hybrid DFT (HSE06) run on LiHfCoGe (F-43m) finished: K_0 = 156 GPa